DFT results

When the recoil ejection of SiF from the surface of Si(100)-(2×1):H surface (one H per dimer atom) after substitution of F for H at 5.1 sites/nm² (SiF group with 3 Si–Si bonds to the solid and its Si at 1.52 Å below the outermost atom, launched as a whole along the outward normal, 1.18 nm² surface cell, T = 0 K) is calculated with r2SCAN (remark: Bader's method divides the host's own bonds unreliably), the Bader partial charge on the recoil silicon atom before it is kicked is 0.80 e and the mean Bader charge ⟨q_Si⟩ of its bonding partners before the recoil is 0.20 e.

We ran RPBE on r²SCAN+rVV10 geometries on a shorted capacitor of polar (Pca21) Hf0.5Zr0.5O2 (001) on W(110) and under Mo(110) (8 cation planes thick, ordered alloy, bcc W and bcc Mo strained to fit the film, abrupt single-domain model, polarization counted from cubic fluorite, polarized away from the top interface) (remark: not checked against measurements; sensitive to the k-mesh) and found that its out-of-plane E-field in the film (negative if depolarizing) is 1.1 MV/cm.